First-principles data

| Compound | Symmetry | System | Theory | Remark | Ionization energy [eV] |
|---|---|---|---|---|---|
| (1 0 0)-oriented TaSi₂C₃ surface | I4̄m2, No. 119 | 6.3 Å thin film | MS1 | - | 4.1 |
| TiSnS₃Se | - | neutral Sn on the Ti site (Sn_Ti) (next to 4 S and 2 Se) in a sheet, 36-atom host supercell | HSE06 | doubtful | 6.5 |
| FePd₂O₆ | - | neutral Pd on the Fe site (Pd_Fe) in a sheet, 36-atom host supercell | LDA | doubtful | 7.4 |
| PH₄I | P4/nmm, No. 129 | 2D slab, 1L nanosheet | LDA | - | 6.3 |
| MgZn2WN4 | I-42m | (100) surface, 4.7 Å film | HISS | - | 6.4 |
| InSeF | C2/m, No. 12 | 2D slab, 1L nanosheet | r²SCAN+D3(BJ) | - | 6.4 |
| marrite (AgPbAsS₃) | - | (0 0 1) slab, 10.9 Å thin film | HISS+SOC | - | 6.3 |
| Hf₂PtSe₃Te₃ | - | S substitutional on Se (S_Se) (site 2 of 3) in a sheet, 1 of 9 replaced | r2SCAN | - | 5.1 |
| Ga4AlP4As | I-4m2 | (100) surface, 7.8 Å film | HSE12 | - | 5.9 |
| (1 0 0)-oriented SrAu₂SnS₄ surface | I222, No. 23 | 12.9 Å thin film | PBEsol | - | 5.6 |
| Li2CaBr4 | C2/m | (110) surface, 12.1 Å film | PBEsol | - | 7.0 |
| (0 1 0)-oriented Sr₂SiO₄ surface | Fddd, No. 70 | 10.2 Å thin film | PBEsol | - | 4.9 |
| InAlAsSb | R3m | (11-20) surface, 4.3 Å film | HSE06 | - | 5.6 |
| Hf₃TiS₅Se₃ | - | neutral Se vacancy (V_Se) (site 3 of 3) in a sheet, 36-atom host supercell | HISS | doubtful | 6.4 |
| (1 0 0)-oriented Rb₂NaMnF₆ surface | I4/mmm, No. 139 | 11.7 Å thin film | r2SCAN | - | 5.3 |
| WMoS₃Se | Cm, No. 8 | 2D slab, 3-layer stack | HSE06+D3(BJ) | doubtful | 6.1 |
| BiSb2GaSe6 | Cm | sheet, 2 layers | rVV10 | doubtful | 5.6 |
| CsNa2Bi | P-3m1 | (10-11) surface, 8.9 Å film | sX-LDA | - | 2.9 |
| In3P2As | Cc | (010) surface, 12.6 Å film | MVS | - | 5.7 |
| GaSe2 | P-1 | sheet, 1 layer | rVV10 | - | 4.9 |
| K6AsBi | P-6m2 | (11-20) surface, 5.9 Å film | WC | - | 1.2 |
| Sr2OPo | P4/nmm | (100) surface, 9.6 Å film | mTASK | - | 3.4 |
| MnRhCl6 | C2 | sheet, 1 layer | rev-vdW-DF2 | - | 6.4 |
| BiSb3Te6 | - | (010) film, about 8 Å thick (on the ordered crystal's own axes), with S for the outermost Te | HISS | - | 5.4 |
| (0 1 0)-oriented Ga₃Al₂P₄Sb surface | Cm, No. 8 | 5.9 Å thin film | PBEsol | - | 5.3 |
| (1 0 0)-oriented Tl₂HgSnTe₄ surface | I4̄2m, No. 121 | 16.8 Å thin film | PBEsol | - | 5.0 |
| (1 1 0)-oriented Cd₂Mn₃O₈ surface | C2/m, No. 12 | 10.0 Å thin film | HSE06 | not the ground state | 6.9 |
| (0 0 1)-oriented CsYbI₃ surface | Pnma, No. 62 | 8.3 Å thin film | HSE12 | 4f levels left out | 6.9 |
| (0 1 0)-oriented ordered Ge₀.₅Si₀.₅O₂ surface | Cmmm, No. 65 | 6.1 Å thin film | r²SCAN+D3(BJ)-ATM | - | 8.3 |
| RbNaTlBi | - | (112̄0)-oriented slab, thickness: approx. 11 Å, indexing: ordered cell, substitution: In for outermost Na | r2SCAN | - | 3.5 |
| (1 1 0)-oriented AlVO₄ surface | Cmcm, No. 63 | 9.1 Å thin film | r2SCAN | - | 8.1 |
| (1 0 0)-oriented CaAg₂SnS₄ surface | I4̄2m, No. 121 | 15.3 Å thin film | HSE06 | - | 6.4 |